DFT results

Crystal & System & Functional & Remark & Solute-induced change in the work of separation per solute atom in the Rice-Wang model, solute on the NiAl side after fracture (negative = embrittling) [eV] & ΔW$_{sep}$/A, solute on the NiAl fracture surface [J m⁻²] \\
\hline
Co replacing Ni at the coincidence interface of NiAl(110) with O-terminated α-quartz SiO$_{2}$(0001) & 1 solute per 1.74 nm², 15:8 surface unit cell match, twist angle 30°, SiO$_{2}$ strain 2.9% and 0.8% & r2SCAN & this method missed its lab check; an idealized interface, with no sites tried inside the SiO2; the partner has distorted; the conductor would break within itself first; the fracture surfaces are metastable; the bare oxygen-rich face may have a lower form & 0.13 & 0.01 \\